Simulation summary

MS2 gives PtSi [F-43m] (remark: doubtful: it includes the strain energy of another functional's geometry) an energy relative to the Pnma structure of 443.5 meV/atom.

MACE-MPA-0 (machine-learned potential) gives vaterite CaCO<sub>3</sub> (Ama2 model) an energy relative to the Pnma structure of 32.36 meV/atom.

LDA gives NiSi [Fm-3m] (remark: doubtful: it includes the strain energy of another functional's geometry) an energy relative to the Pnma structure of 561.6 meV/atom.

LDA predicts that cubic perovskite CsPbBr<sub>3</sub> (remark: doubtful: it includes the strain energy of another functional's geometry) has an energy relative to the Pnma structure of 52.76 meV/atom.